DFT results

BP (space group F-43m) doped with 6.7×10²⁰ cm⁻³ Ge occupying 1.56% of the P sublattice, periodic array of neutral dopants, at the undoped r2SCAN lattice, no spin-orbit coupling | LAK on r²SCAN geometries (remark: not checked against measurements) | impurity potential seen by holes 0.33 eV from E_V at a crystal momentum transfer of 0.60 Å⁻¹ (rms matrix element × V_cell) 36 eV Å³
Si (Fd-3m) substitutionally doped with 1.5×10²¹ cm⁻³ Be (3.12 at.%), periodic array of neutral dopants, at the undoped r2SCAN lattice, no spin-orbit coupling | TASK on r²SCAN geometries (remark: not checked against measurements) | impurity potential seen by holes 0.32 eV from E_V at a crystal momentum transfer of 0.82 Å⁻¹ (rms matrix element × V_cell) 140 eV Å³
InAlP₂:Cd (P-4m2, [Cd] = 6.8×10²⁰ cm⁻³, 6.25% of Al sites), ordered alloy, periodic array of neutral dopants, at the undoped r2SCAN lattice, no spin-orbit coupling | LAK on r²SCAN geometries (remark: not checked against measurements) | impurity potential seen by holes 0.19 eV from E_V at a crystal momentum transfer of 0.55 Å⁻¹ (rms matrix element × V_cell) 70 eV Å³